DFT results

Task: estimate the GGA-PBE result for Sr2ScNbO6 (space group Amm2).
Answer: computed smallest direct gap 1.739 eV